{"compound": "H lattice diffusion in bcc W", "method": "RPBE", "remark": "the same calculation in r2SCAN missed its lab check", "ΔEm, H interstitial [eV]": 0.20}
{"compound": "H diffusion along the Σ13 (320)[001] symmetric tilt grain boundary in fcc Cu", "method": "RPBE", "remark": "the same calculation in r2SCAN missed its lab check", "interstitial H Em ∥ [001] [eV]": 0.17, "interstitial H Em ∥ [2-30] [eV]": 0.52}
{"compound": "hydrogen diffusing along a symmetric Σ3 (112)[1-10] tilt boundary in FCC iridium", "method": "PBEsol", "remark": "the same calculation in r2SCAN missed its lab check", "interstitial H Em ∥ [1-10] [eV]": 0.07, "interstitial H Em ∥ [11-1] [eV]": 0.89}
{"compound": "H transport along the Σ5 (001) twist grain boundary in fcc Rh", "method": "RPBE", "remark": "the same calculation in r2SCAN missed its lab check", "interstitial H Em ∥ [310] [eV]": 0.23, "interstitial H Em ∥ [-130] [eV]": 0.23}